Calculated properties

According to r²SCAN, manganese solute at the Σ9 (114)[1-10] coincidence-site-lattice symmetric tilt boundary in bcc molybdenum (one segregated atom for every 0.84 nm² of boundary) (remark: not checked against measurements) has a solute energy at the fracture surface, left in place after cleavage, relative to substitutional solution in bulk Mo (negative = segregates) of -1.09 eV.